Calculated properties

Q: What does DFT (LDA) give for Ag2PdP2O7 in #15 ((010) plane strained biaxially by +2%, remaining dimensions unchanged) (remark: doubtful: a control may not isolate what it is meant to, or may not be quite as described)?
A: The mean in-plane stress σ∥ (positive = tensile) is 4.392 GPa.

Task: estimate the DFT-PBE result for α-Si3N4 in #159 ((0001) biaxial strain, ε = +1.5%).
Answer: mean in-plane stress σ∥ (positive = tensile) 6.881 GPa